Computed values

[r2SCAN+rVV10] TiO2(110) (P4_2/mnm)/cubic CdS(110) interface: work per unit area to separate the interface into two free surfaces = 0.291 J/m2, minimum interfacial distance = 2.48 angstrom, interface dipole (ID) = -0.605 eV
[r2SCAN with hybrid band edges] interface between amorphous Al0.5Er0.5O1.09N0.27 and GaN (remark: a learned potential made the glass; this method failed a lab check: barrier for electrons; 4f levels left out): conduction-band offset ΔEc (Al0.5Er0.5O1.09N0.27 relative to GaN) = 1.22 eV